Simulation summary

Compound & System & Functional & Remark & Result \\
\hline
Y + W system (two neutral atoms in free space) & lowest electronic state found, relative to the separate atoms & scalar-relativistic ωB97M-V & not checked against measurements; lacks spin-orbit coupling, which matters here & energy relative to the separated atoms at R = 1.8 Å 2.606 eV; energy relative to the separated atoms at R = 2 Å -0.411 eV; energy relative to the separated atoms at R = 2.2 Å -1.196 eV \\
an isolated pair of neutral Li and S atoms & lowest electronic state found, relative to the separate atoms & scalar-relativistic MP2 & not checked against measurements & energy relative to the separated atoms at R = 0.3 Å 569.5 eV; energy relative to the separated atoms at R = 0.35 Å 409.3 eV; energy relative to the separated atoms at R = 0.4 Å 297.0 eV; energy relative to the separated atoms at R = 0.45 Å 217.7 eV; energy relative to the separated atoms at R = 0.5 Å 161.3 eV; energy relative to the separated atoms at R = 0.6 Å 92.17 eV \\
P + Sb system (two neutral atoms in free space) & lowest electronic state found, relative to the separate atoms & scalar-relativistic CCSD(T) & not checked against measurements & energy relative to the separated atoms at R = 2.2 Å -3.387 eV \\
Se + Os system (two neutral atoms in free space) & lowest electronic state found, relative to the separate atoms & scalar-relativistic Hartree-Fock & not checked against measurements; lacks spin-orbit coupling, which matters here & energy relative to the separated atoms at R = 1.8 Å 3.397 eV; energy relative to the separated atoms at R = 2 Å -0.115 eV \\
an isolated pair of neutral Li and Ne atoms & lowest electronic state found, relative to the separate atoms & scalar-relativistic MP2 & not checked against measurements & energy relative to the separated atoms at R = 1.2 Å 3.476 eV; energy relative to the separated atoms at R = 1.3 Å 2.133 eV; energy relative to the separated atoms at R = 1.4 Å 1.338 eV; energy relative to the separated atoms at R = 1.5 Å 0.867 eV; energy relative to the separated atoms at R = 1.6 Å 0.589 eV; energy relative to the separated atoms at R = 1.8 Å 0.327 eV \\
F + S system (two neutral atoms in free space) & lowest electronic state found, relative to the separate atoms & scalar-relativistic Hartree-Fock & not checked against measurements & energy relative to the separated atoms at R = 0.35 Å 955.2 eV; energy relative to the separated atoms at R = 0.4 Å 686.1 eV; energy relative to the separated atoms at R = 0.45 Å 512.2 eV; energy relative to the separated atoms at R = 0.5 Å 395.4 eV; energy relative to the separated atoms at R = 0.6 Å 240.9 eV; energy relative to the separated atoms at R = 0.7 Å 134.3 eV \\
C + Ir system (two neutral atoms in free space) & lowest electronic state found, relative to the separate atoms & scalar-relativistic CCSD(T) & not checked against measurements & energy relative to the separated atoms at R = 0.5 Å 705.1 eV; energy relative to the separated atoms at R = 0.6 Å 392.1 eV; energy relative to the separated atoms at R = 0.7 Å 220.7 eV \\
an isolated pair of neutral Li and Sc atoms & lowest electronic state found, relative to the separate atoms & scalar-relativistic CCSD(T) & not checked against measurements & energy relative to the separated atoms at R = 1.3 Å 6.603 eV; energy relative to the separated atoms at R = 1.4 Å 4.702 eV; energy relative to the separated atoms at R = 1.5 Å 3.456 eV; energy relative to the separated atoms at R = 1.6 Å 2.598 eV; energy relative to the separated atoms at R = 1.8 Å 1.485 eV; energy relative to the separated atoms at R = 2 Å 0.789 eV \\